First-principles data

compound, case, theory, remark, result
amorphous Ti38B25N37 with one Ti atom replaced by Ge, mean over sites, PBEsol on r2SCAN geometries, not checked against measurements; a learned potential made the glass; some hops don't start from their lowest state; sites were chosen for an easy hop of the host's atom, E_bind to an adjacent Ti vacancy (> 0 for attraction) 0.20 eV
amorphous Ti42C17N41 with one Ti atom replaced by P, mean over sites, RPBE on r2SCAN geometries, not checked against measurements; a learned potential made the glass; only 2 sites gave a value; sites were chosen for an easy hop of the host's atom, E_bind to an adjacent Ti vacancy (> 0 for attraction) 0.72 eV
amorphous Ti47N33O20 with one Ti atom replaced by Nb, mean over sites, r2SCAN, not checked against measurements; a learned potential made the glass; sites were chosen for an easy hop of the host's atom, "E_bind to an adjacent Ti vacancy (> 0 for attraction) 0.00 eV; vacancy-mediated migration barrier into an adjacent Ti vacancy 1.20 eV; vacancy-mechanism activation energy referenced to Ti self-diffusion, ΔEm − Eb with Eb positive for attraction 0.28 eV"
amorphous Ti42Si8N50 with one Ti atom replaced by Re, mean over sites, r2SCAN, not checked against measurements; a learned potential made the glass; sites were chosen for an easy hop of the host's atom, E_bind to an adjacent Ti vacancy (> 0 for attraction) 0.30 eV